| Compound | Symmetry | Case | Method | Result |
|---|---|---|---|---|
| hexagonal In2MoS2 | P-6m2 | - | r²SCAN | principal plasma energy ratio ħω_p,mid/ħω_p,max 1; total solar absorptance of a smooth, flat surface 37 %; visible light transmittance of a film 10 nm thick 38 %; plasmonic quality factor −ε1/ε2 at 633 nm 0.81; reflectivity at 633 nm 65 %; reflectance contrast between polarisations at 633 nm 16 points |
| tetragonal Sc2Ti2MoIn | P4/mmm | - | PBEsol | magnetic moment per atom 0.0 μB per atom |
| orthorhombic AlSi4As | Pmn21 | temperature: 300 | r²SCAN | κL along the highest-κ direction at 300 K (r2SCAN, BTE) 61.26 W m⁻¹ K⁻¹; mean κ_lat at 300 K with no phonon–isotope scattering (r2SCAN phonon BTE) 43.31 W m⁻¹ K⁻¹; Γ_4ph/Γ_total of heat-carrying phonons at 300 K (r2SCAN, BTE) 6.8 %; r2SCAN BTE mean free path Λ50 at 50% thermal conductivity accumulation at 300 K 334.2 nm; lattice thermal conductivity κa at 300 K from r2SCAN BTE calculations 61.26 W m⁻¹ K⁻¹; b-axis lattice thermal conductivity at 300 K from the Boltzmann transport equation with r2SCAN 27.87 W m⁻¹ K⁻¹ |
| Mg3GaN3 | P2/m | gap: HSE06, wavelength: 193, period: 100, width: 30, height: 150 | r2SCAN with the gap of HSE06, with independent particles | optical constant n of the film at a wavelength of 193 nm 2.42; k_film(193 nm) 1.15 |
| triclinic Cs6Ta5ReOCl4F30 | P1 | - | r2SCAN+rVV10 | shear modulus 6 GPa; elastic modulus (E) 15 GPa |
| triclinic AuIn3Te5 | P1 | - | r2SCAN+rVV10 | ΔHf -0.4 eV atom⁻¹ |
| monoclinic GeSi11C12 | Pm | wavelength: 193, thickness: 1000, diameter: 30, bias: 2, gap: HSE06, bands: semilocal | a photodiode's simulation (drift-diffusion, with HSE06's gap and AMSET on r2SCAN's bands) | photodiode 3 dB bandwidth 41.49 GHz; quantum efficiency at a wavelength of 193 nm 100 %; bandwidth × quantum efficiency 41.49 GHz; saturation photocurrent per unit area 6294.2 A/cm² |
| cubic Y3Te4 | Pm-3m | - | r2SCAN+rVV10 | bulk modulus B0 59 GPa |
| cubic ordered Cd0.875Zn0.125Te | F-43m | - | DD-r2SCANH with spin-orbit coupling | theoretical E_gap 1.6 eV |
| orthorhombic Mg2PdAgSnSb | Pmm2 | - | r2SCAN+rVV10 | magnetic moment per atom 0.0 μB per atom |
| SnSe2 | R-3m | carriers: electrons | HSE06 | minimum eigenvalue of the electron effective mass tensor at the HSE06 level 0.30 m0; HSE06 electron effective mass along the heaviest direction 0.46 m0; assured conduction-band density of states effective mass at the HSE06 level 0.76 m0; Nv*K* (electrons, HSE06) 3.4; assured n-type complexity factor calculated with the HSE06 hybrid functional 3.4; minimum direct CB1–CB2 splitting near the CBM (HSE06, up to 5 eV) 3.48 eV |
| Ir4Pt | R-3m | - | r²SCAN | reflectivity at 58.4 nm (TDDFT) 31.1 %; reflectivity at 30.4 nm (TDDFT) 3.28 %; inverse absorption coefficient α⁻¹ at 58.4 nm from time-dependent density functional theory 3.4 nm; inverse absorption coefficient α⁻¹ at 30.4 nm from time-dependent density functional theory 12.3 nm |
| AgCuZn2Au2Si2Te8 | P2 | - | HSE06 | theoretical E_gap 1.1 eV |
| CsPbAs | P63mc | - | r2SCAN+rVV10 | shear modulus 14 GPa; elastic modulus (E) 34 GPa |
| monoclinic BaS2 | C2/c | element: Ba | r2SCAN, harmonic | r2SCAN rms vibrational amplitude of Ba per Cartesian direction at 298 K 0.118 Å |
| CuHgCdAlTe4 | I-4 | - | HSE06 with spin-orbit coupling | theoretical E_gap 1.1 eV |